First-principles data

Ga₂PAs [P4̄m2], (100) in-plane biaxial strain of -0.5% by DFT (PBEsol) -> orientationally averaged effective hole mass (harmonic average) 0.149 mₑ, strain energy 0.559 meV per atom, half-trace of the in-plane stress tensor (compression negative) -0.850 GPa
ZrLi₈O₆ [R3̄], pressure: 9 GPa by WC -> orientationally averaged effective hole mass (harmonic average) 1.259 mₑ
CsFeS2 [Immm] by r2SCAN meta-GGA -> orientationally averaged effective hole mass (harmonic average) 1.329 mₑ, largest local magnetic moment (spin contribution) 3.267 Bohr magnetons
ZnSe, ε_[110] = -1.2%, uniaxial by DFT (PBEsol) -> orientationally averaged effective hole mass (harmonic average) 0.218 mₑ, strain energy 0.881 meV per atom, stress along the uniaxial loading direction (positive for tension) -0.973 GPa [lab value: unstrained ZnSe (zincblende, F-43m): hole mass = 0.6 m_e]
NbHf₂GaO₈ [I4̄] by DFT (PBEsol) (remark: doubtful) -> orientationally averaged effective hole mass (harmonic average) 1.274 mₑ
Cd4Sb6ICl [C2] by vdW-DF-cx -> orientationally averaged effective hole mass (harmonic average) 0.603 mₑ
tetragonal MnCaO₃ by DFT (PBE) (remark: doubtful) -> orientationally averaged effective hole mass (harmonic average) 2.687 mₑ
Ga₄B₃P₇ [Cm] by DFT (PBEsol) (remark: doubtful) -> orientationally averaged effective hole mass (harmonic average) 0.266 mₑ